DFT results

- LuCo6Ge6 in P6/mmm: PBE formation energy per atom -0.34 eV per atom
- Sr$_2$ZrSnO$_6$ in Pmm2: PBEsol formation energy per atom -2.83 eV per atom
- Pb$_3$HfZr$_2$O$_9$ in Cmmm: LAK (remark: doubtful: it includes the strain energy of another functional's geometry) formation energy per atom -2.82 eV per atom
- rock-salt TaC: AM05 formation energy per atom -0.67 eV per atom; vs observed: formation enthalpy -144.1 kJ/mol (298 K)
- MoWN$_2$ in P4/mmm: PBEsol formation energy per atom -0.08 eV per atom
- PbGeSi$_4$ in Imm2: PBE (remark: doubtful: it includes the strain energy of another functional's geometry) formation energy per atom 0.23 eV per atom
- AgPd$_2$Sn in F-43m: PBEsol formation energy per atom -0.30 eV per atom
- Cd$_2$AsI in R-3m: PBEsol (remark: doubtful: it includes the strain energy of another functional's geometry) formation energy per atom -0.22 eV per atom
- PtRuGeSi in Pm: PW91 (remark: doubtful: it includes the strain energy of another functional's geometry) formation energy per atom -0.49 eV per atom
- Ti2RhGa in Pmmm: PET-OMat-S (machine-learned potential) formation energy per atom -0.59 eV per atom
- WMoSTe3 in P3m1: optB88-vdW formation energy per atom -0.28 eV per atom
- MgRuP2 in R3m: PET-OMat-S (machine-learned potential) formation energy per atom -0.13 eV per atom
- Eu2AgCuAs2 in P-6m2: PBEsol formation energy per atom -0.83 eV per atom
- Pb$_2$SnCd$_2$S$_5$ in R3m: PBEsol formation energy per atom -0.52 eV per atom
- LiC in Fm-3m: PBEsol formation energy per atom 2.00 eV per atom; vs observed: Li2C2 (Immm): formation enthalpy -59.4 kJ/mol, or -0.154 eV/atom (298 K)
- Gd$_2$NiB$_{10}$ in Pbam: PBE+U formation energy per atom -0.51 eV per atom